Calculations on tetragonal KLaTe₄ (P4/nbm, no. 125) with HSE06 hybrid DFT yield a computed band gap of 0.9 eV.
With EAM (force field), we obtain for cubic TaPd₁₂ (Im-3, no. 204) (remark: without LO-TO splitting) a highest zone-center phonon frequency of 203 cm-1.
With r2SCAN meta-GGA, we obtain for trigonal Cd₃MgS₃Te (P3m1, no. 156) (4 GPa) a volume of 25 Å³/atom.
With rVV10, we obtain for monoclinic C₅H₄F₂OS₂ (C2/c, no. 15) (+1% isotropic strain within the (100) plane) an energy relative to the unstrained cell of 0.246 meV/atom and a mean in-plane stress, positive in tension of 0.300 GPa.
With optB86b-vdW, we obtain for tetragonal CSe₂ (carbon diselenide) (P4₂/mnm, no. 136) a shear modulus (Hill average) of 2.10 GPa, a Young's modulus (Hill average) of 5.66 GPa, an elastic constant C11 of 6.79 GPa, an elastic constant C12 of 5.48 GPa and an elastic constant C13 of 5.70 GPa.
Calculations on rhombohedral CdAl₄P₄Se (R3m, no. 160) with r2SCAN meta-GGA yield a formation energy of -0.7 eV/atom.
Calculations on orthorhombic Hf₅ZrSn₂Ge (Amm2, no. 38) with DFT (PBEsol) yield a computed band gap of 0.0 eV.
Calculations on orthorhombic NbNiSi₃ (Cmmm, no. 65) with HSE06 hybrid DFT yield a volume of 14 Å³/atom.
Calculations on hexagonal Nb₃In (P6₃/mmc, no. 194) with DFT (PBEsol) yield a reflectance at 589 nm of 59.68 %, a refractive index at 589 nm of 3.895, an extinction coefficient at 589 nm of 3.831, a refractive index at 193 nm of 1.420 and an extinction coefficient at 193 nm of 2.372.
With mBEEF, we obtain for SrLa3Mg4 (P4/mmm) a density of states within about 0.2 eV of the Fermi level of 1.076 states/eV per atom.
With DFT (PBEsol), we obtain for Cu2InGa4 (C2/m) (+3% biaxial strain in the (100) plane) a computed band gap of 0.0 eV.
Experimentally, VFe (CuZn type, Pm-3m) has a saturation moment per atom of 0.49 μB (0 K, ordered state). With HSE06 hybrid DFT, we obtain for VFe (P4/nmm) (remark: doubtful) a net magnetic moment of 0.7 μB/atom.
Calculations on monoclinic In₂Ga₃P₄As (Cm, no. 8) (2 GPa) with evGW@r²SCAN yield a computed band gap of 2.1 eV.
Calculations on trigonal FePtPd₂ (P3m1, no. 156) with DFT (PBEsol) yield a density of 13.71 g/cm³, a mean distance to the nearest neighbour of 2.624 Å, a lattice constant a of 2.711 Å, a lattice constant c of 8.824 Å and a mean distance from the Pt site to its 12 nearest neighbours of 2.715 Å.
Calculations on tetragonal KCrF₂Cl₂ (P4/mmm, no. 123) with vdW-DF-cx (remark: not the ground state) yield a net magnetic moment of 0.5 μB/atom.
Calculations on trigonal Ta₂MoSi₂C₅ (P3m1, no. 156) (ordered, space group P3m1, 36% unlike pairs) with DFT-LDA (remark: doubtful: it includes the strain energy of another functional's geometry) yield an energy relative to the P3m1 order with 43% unlike pairs of -31.39 meV/atom.